Calculated properties

rev-vdW-DF2 run on the transition state for diffusion of N into the Si-terminated NbSi2(10-12) surface, 1.0 N atoms/nm², between its most stable site on the surface and that up to 2.15 Å deep finished: vibrational frequency of N in the fixed host (lower of two modes across the path) = 310 cm⁻¹, vibrational frequency of N in the fixed host (higher of two modes across the path) = 723 cm⁻¹
rev-vdW-DF2 run on interstitial N in the Mo(100) subsurface, N coverage 5.0 atoms/nm² (4 per cell), most weakly bound atom at its most stable site 2.15–4.3 Å below the surface, the rest staying adsorbed finished: vibrational frequency of N in the fixed host (lowest of three modes) = 429 cm⁻¹, vibrational frequency of N in the fixed host (middle of three modes) = 429 cm⁻¹, vibrational frequency of N in the fixed host (highest of three modes) = 742 cm⁻¹